Computed values

Mg2PdZn (P4/mmm), [110] axis strained uniaxially by -2% by PBE (remark: doubtful) → mean Fermi speed 9.626 10⁵ m/s, E_strain 2.452 meV per atom
NaSn3 (Pm-3m), +1.2% uniaxial strain along [001] by PBEsol (remark: doubtful) → mean Fermi speed 7.049 10⁵ m/s
CrTaN2 (P4/mmm) by AM05 (remark: doubtful) → mean Fermi speed 6.311 10⁵ m/s
WC-type VN (P-6m2) by PBE → mean Fermi speed 2.536 10⁵ m/s